Computed values

GaB₄P₄Sb in Imm2, #44
functional: LDA
volume: 14.0 Å³/atom

gallium phosphide (GaP) in P4₂/mnm, #136
functional: PBEsol
bulk modulus: 78 GPa
experiment: GaP (zincblende, F-43m): bulk modulus 88 GPa

La2LiCuZn4 in Amm2
functional: PBEsol
density of states within about 0.2 eV of the Fermi level: 0.566 states/eV per atom
shear modulus (Hill average): 23.69 GPa
Young's modulus (Hill average): 63.06 GPa
Poisson's ratio (Hill average): 0.331
longitudinal speed of sound in a polycrystal: 3.729 km/s
transverse speed of sound in a polycrystal: 1.875 km/s

lithium calcium gallium nitride (LiCa₄Ga₃N₆) in Im-3m, #229
functional: SOGGA11-X
calculated band gap: 3.25 eV

lithium yttrium telluride (LiYTe₂) in P3m1, #156
functional: PBEsol on HSE06 bands + SOC
electron mobility at 300 K (mean over directions): 22.11 cm²/(V s)
electron mobility at 300 K (in the basal plane): 29.43 cm²/(V s)
electron mobility at 300 K (along c): 7.473 cm²/(V s)
hole mobility at 300 K (mean over directions): 77.19 cm²/(V s)
hole mobility at 300 K (in the basal plane): 100.7 cm²/(V s)
hole mobility at 300 K (along c): 30.11 cm²/(V s)

CdZn3SeTe3 in Amm2
functional: Stillinger-Weber (force field)
lowest optical phonon at the zone centre (negative if imaginary): 65.68 cm⁻¹

YNaSeTe in R3m, #160
functional: vdW-DF-C09
elastic constant C13: 24.84 GPa
elastic constant C33: 58.63 GPa
elastic constant C44: 26.91 GPa
Poisson's ratio (Hill average): 0.235
longitudinal speed of sound in a polycrystal: 4.010 km/s
transverse speed of sound in a polycrystal: 2.361 km/s

Mg-Mn-Pt compound MgMnPt₂ in Pmmm, #47, at 1.5 GPa
functional: SevenNet-0 (machine-learned potential)
volume: 15.6 Å³/atom